AlTeI (P21/c) by optB86b-vdW => E_f -0.55 eV/atom
MgLi2B2 (R-3m) by r²SCAN+rVV10 => E_f -0.13 eV/atom
CaTh3As4 (Pm-3m) by DFT-r2SCAN => E_f -1.62 eV/atom
Zn2PdMg2Pr (Amm2) by DFT-r2SCAN => E_f -0.43 eV/atom
InSrAsO (R3m) by DFT-r2SCAN => E_f -1.67 eV/atom
Tc4O11F6 (P-1) by r²SCAN+rVV10 => E_f -1.69 eV/atom
InY2H2 (I4/mmm) by DFT-r2SCAN => E_f -0.77 eV/atom
CsAc2CuTeS3 (Cmcm) by DFT-r2SCAN => E_f -1.83 eV/atom
MoTl3O3F3 (R3) by DFT-r2SCAN => E_f -2.00 eV/atom
Sn2Pd2Mg (P-4m2) by DFT-r2SCAN => E_f -0.26 eV/atom
ReO2F (Cmmm) by r²SCAN+rVV10 => E_f -1.85 eV/atom
ZrNiZn2 (F-43m) by DFT-r2SCAN => E_f -0.34 eV/atom
CuAg2BaTe3 (P21/m) by DFT-r2SCAN => E_f -0.62 eV/atom
Mg2CuO3 (C2/m) by DFT-r2SCAN => E_f -2.20 eV/atom
AgLaSb2 (Imm2) by r²SCAN+rVV10 => E_f -0.85 eV/atom
Zr3AsTe3 (P63/m) by r²SCAN+rVV10 => E_f -1.14 eV/atom